Within HISS+SOC, Nowotny–Juza LiZnAs(1 1 0) (d_slab = 4.2 Å) is found to have a calculated lowest direct band-gap energy E_dir of 2.359 eV. When bulk LiZnAs (F-43m) is measured, the band gap is 1.5 eV (direct). Ga substituting for Si (9-fold site) in LaNi6Si4 (P-6m2) (1 in 12) was studied in optB88-vdW (remark: doubtful: it includes the strain energy of another functional's geometry), where its substitutional energy equals 0.47 eV. Within DFT-r2SCAN, substitutional As on the Bi site in Bi2Sb2Te3 (R-3m, no. 166) (sublattice concentration 1/8) is found to have a substitutional energy of 0.10 eV. Within DFT-r2SCAN, substitutional N on the O site (next to 1 Co and 1 Mn) in Sr2LaCoMnO7 (I4mm, no. 107) (sublattice concentration 1/28) is found to have an average DOS within approximately ±0.4 eV of the Fermi level of 0.144 states/eV per atom, a DOS spin polarization near E_F of 21.15 % and a highest spin moment of any atom of 3.013 μB. The (101) surface of Sr3Mg2 (P4/mmm) (12.3 Å film) was studied in MS-PBEl (remark: doubtful), where its average DOS within approximately ±0.2 eV of the Fermi level equals 0.928 states/eV per atom. Within DFT-PBEsol, La3Co2Ge4 (C2/m, no. 12) is found to have a θ_D^el of 313.7 K. Within DFT-r2SCAN, Ca2Au3Ga4Al (C222, no. 21) is found to have an a of 5.882 Å, a b lattice parameter of 5.886 Å and a cell parameter along the c axis of 11.47 Å. Substitutional Ag on the Cu site (site 1 of 2) in Au5Cu3 (P4/mmm, no. 123) (Ag doping level: 8.33%) was studied in GAM, where its average DOS within approximately ±0.4 eV of the Fermi level equals 0.267 states/eV per atom.